First-principles data

Within rVV10, Nb1 Se6 Sn2 (space group C2/m) (external pressure of 2 GPa) is found to have a D(E) averaged from about 0.2 eV below to about 0.2 eV above E$_{F}$ of 0.257 states/eV per atom.
Within DD-RSH-CAM+SOC, C8H7ClO2Ru (space group P-1) is found to have a calculated direct band gap of 6.195 eV.
C$_{6}$H$_{6}$BIO$_{2}$ (space group P-1) (external pressure of 0.5 GPa) was studied in r2SCAN+D3(BJ), where its calculated band gap E$_{g}$ equals 3.48 eV.
dolomite-type MgCdC2O6 (space group R-3) (-1.5% uniaxial strain along [11-20]) was studied in HSE06 (remark: doubtful), where its hole effective mass m$_{h}$* harmonically averaged over directions equals 2.630 m_0.